DFT results

MACE-MPA-0 (machine-learned potential) run on TiSn2Te6 (P-31m, trigonal) (remark: doubtful: it includes the strain energy of another functional's geometry) finished: formation energy = -0.3 eV/atom